First-principles data

Task: estimate the PBEsol result for Si5CGe4 (I-4m2, No. 119) (3 GPa).
Answer: lowest ω_opt(Γ) (< 0 if imaginary) 67.43 cm-1